At the r2SCAN meta-GGA level, tetragonal MgAl₃O (#123) shows an E_f of -0.9 eV per atom.